First-principles data

Calculations on Y$_{2}$Cu$_{2}$B$_{2}$CN [No. 99] with r2SCAN yield a main component V$_{zz}$ of the EFG tensor at N of -2.66 ×10²¹ V/m², a N quadrupolar asymmetry parameter η$_{Q}$ of 0.00, a N quadrupolar coupling constant C$_{Q}$ (absolute value) of 1.31 MHz and a max. NQR freq. (N) of 0.984 MHz.